We ran PBEsol on HSE06 geometries on substitutional Hf on the Al site adjacent to substitutional Sc on the Al site in 2H-AlN (charge -1, spin 1, about Cs symmetry, nucleus: Al with 4 N at 1.80 to 1.91 Å, 3.2 Å from the atom with the most spin, mean of 2 alike) (remark: the isotropic part lacks core polarization) and found that its isotropic ²⁷Al HFCC is 13.2 MHz and its ²⁷Al dipolar hyperfine coupling b (A∥ = a_iso + 2b) is 0.67 MHz.

We ran DD-PBE0 on HSE06 geometries on substitutional C on the O site adjacent to substitutional Si on the Al site in corundum (Al₂O₃) (charge +1, spin 1, about C1 symmetry, nucleus: Al with 5 O at 1.83 to 2.03 Å and 1 C at 2.14 Å, 2.14 Å from the atom with the most spin) (remark: the isotropic part lacks core polarization) and found that its isotropic ²⁷Al HFCC is 16.3 MHz and its ²⁷Al dipolar hyperfine coupling b (A∥ = a_iso + 2b) is 4.09 MHz.